DFT results

ZrSnSi2O8 (I-4), -1.5% biaxial strain in the (001) plane by DFT (PBEsol) -> mean atomic volume 9.7 Å^3/atom
Ca8Te3SeH8 (C2/m, no. 12) by N12 (remark: doubtful) -> average electron effective mass 0.44 m_0